Simulation summary

- Ag₂PdO₂ (No. 12), neutral vacant O site, 35-atom simulation cell: DFT (r2SCAN) largest displacement magnitude among host-lattice atoms 0.404 angstrom
- CsYbI3 (Pnma), (001) surface, 16.6 Å film: hybrid DFT (HSE06) (remark: 4f levels left out) E_vac − E_CBM 2.20 eV
- TiSn₄S₅Se₅, neutral vacant Se site (site 1 of 5) in a sheet, 30-atom simulation cell, with respect to the elemental phases: DFT (r2SCAN) formation energy E_f 1.50 eV
- Sn₃Ge₇C₂ (No. 8): SCAN+rVV10 DOS within ~0.4 eV of EF 0.162 states/eV per atom